Calculated properties

According to r²SCAN, SrCaSn (space group F-43m) (temperature: 300, doping: 20) has a complexity factor with 10²⁰ electrons per cm³ at 300 K of 2.6, a ratio of the best axis's peak power factor with electrons at 300 K to the worst axis's at that doping of 1.0, a complexity factor with 10²⁰ holes per cm³ at 300 K of 5.2 and a ratio of the best axis's peak power factor with holes at 300 K to the worst axis's at that doping of 1.0. At the r²SCAN level, Sr3LaP3 (space group Cc) (temperature: 300, doping: 20) shows a complexity factor with 10²⁰ electrons per cm³ at 300 K of 5.0, a ratio of the best axis's peak power factor with electrons at 300 K to the worst axis's at that doping of 1.4, a complexity factor with 10²⁰ holes per cm³ at 300 K of 1.8 and a ratio of the best axis's peak power factor with holes at 300 K to the worst axis's at that doping of 1.1. At the r²SCAN level, chalcopyrite copper gallium ditelluride (space group I-42d) (temperature: 300, doping: 20) shows a complexity factor with 10²⁰ electrons per cm³ at 300 K of 4.3, a ratio of the best axis's peak power factor with electrons at 300 K to the worst axis's at that doping of 1.3, a complexity factor with 10²⁰ holes per cm³ at 300 K of 1.7 and a ratio of the best axis's peak power factor with holes at 300 K to the worst axis's at that doping of 1.0.